Computed values

crystal	space group	case	functional	result
Ge (germanium)	Fd-3m, cubic	substitutional P on the Ge site at the 90° Shockley partial dislocation, Burgers vector 1/6⟨112⟩, line along ⟨110⟩, glide plane (111), core structure: glide set, with the double-period reconstruction, one defect per 16.1 Å of line	r2SCAN	shortest bond length of P at the dislocation core in the +1 charge state 2.36 Å; Löwdin Q(P), core site, charge state +1 0.09 e; core-centre distance of the minimum-energy site, charge +1 4.5 Å; excess Voronoi cell volume in the defect-free core at its preferred segregation site (charge state +1) -5.8 %
SiC (silicon carbide)	P63mc, hexagonal	P_Si at a 90° Si-core Shockley partial on the (0001) basal plane, 4H polytype, Burgers vector 1/3⟨1-100⟩, line along ⟨11-20⟩, glide plane (0001), core structure: glide set, with the double-period reconstruction, one defect per 12.3 Å of line	r2SCAN	shortest interatomic distance from P in the bulk crystal (charge state +1) 1.82 Å; Löwdin charge of P in the bulk, charge state +1 1.30 e